- ordered Cd₀.₂₅Zn₀.₇₅O (Amm2, #38): PBE shear modulus (Hill average) 31.33 GPa, Young's modulus (Hill average) 86.21 GPa, Poisson's ratio (Hill average) 0.376, longitudinal speed of sound in a polycrystal 5.242 km/s, transverse speed of sound in a polycrystal 2.337 km/s
- ZnCuMg₂O₄ (P4mm, #99): SevenNet-l3i5 (machine-learned potential) elastic constant C44 84.69 GPa
- MnCu2 (Pnma), +1.5% uniaxial strain along [100]: PBE volume 12.6 Å³ per atom
- PbTi2ZrO6 (P4/mmm): PBE density of states within about 0.2 eV of the Fermi level 0.513 states/eV per atom, spin polarisation near the Fermi level 34.80 %, largest spin moment on one atom 0.668 μB